DFT results

Q: What does LDA give for a Ge_Mo center in molybdenum trioxide-II (1/8 substitution)?
A: The net spin magnetisation per cell is 2 μ_B and the largest local spin magnetic moment μ_spin is 1.103 μ_B.

Task: estimate the TM result for a Pb_Y center in delafossite CuYO2 [R-3m] (1/7 substitution).
Answer: net spin magnetisation per cell 1 μ_B and largest local spin magnetic moment μ_spin 0.118 μ_B